- PbCO2Cl in C2/m, (110) surface, 4.1 Å film: DFT (r2SCAN) ionization potential 7.0 eV
- ordered K0.8Na0.2At in R-3m, #166, (11-20)-oriented surface, 7.5 Å film: r2SCAN+rVV10 ionization potential 5.2 eV
- RhNbO4 in I41md, #109, (110)-oriented surface, 11.9 Å film: WC ionization potential 6.4 eV
- CsScS2 in R3m, #160, (11-20)-oriented surface, 13.4 Å film: HISS ionization potential 4.6 eV
- hexagonal YH3O3 in P63/m, (0001) surface, 5.2 Å film: hybrid DFT (HSE06) ionization potential 6.6 eV
- CdAt2 in R-3m, sheet, 1 layer: DFT (PBEsol) ionization potential 5.8 eV
- alpha-HGaO2 in Pnma, #62, (010)-oriented surface, 7.4 Å film: rev-vdW-DF2 ionization potential 6.9 eV
- ordered Ge0.75Si0.25 in I-42d, #122, (110)-oriented surface, 11.9 Å film, hydrogen-capped: hybrid DFT (HSE06) ionization potential 4.7 eV
- YSc2N3 in Pmmn, (100) surface, 6.5 Å film: DFT (PBEsol) ionization potential 3.1 eV
- In2Ga3P4As in Imm2, (100) surface, 4.0 Å film: DFT (PBEsol) ionization potential 5.3 eV
- β-RbSiH3, (001)-oriented surface, 13.2 Å film: DFT (r2SCAN) ionization potential 4.5 eV
- Ba2SrB2O6 in C2/m, #12, (100)-oriented surface, 8.5 Å film: DFT (PBEsol) ionization potential 4.0 eV